First-principles data

trigonal UBi2O6 (#164) by r2SCAN+D4 → V/N 14 A^3/atom
tetragonal Li2CsBAs2 (#139) by r2SCAN+rVV10 → V/N 24 A^3/atom
monoclinic AlNBr4 (#12) by rev-vdW-DF2 → V/N 28 A^3/atom
ReRuP (Pnma) by r²SCAN → V/N 13 A^3/atom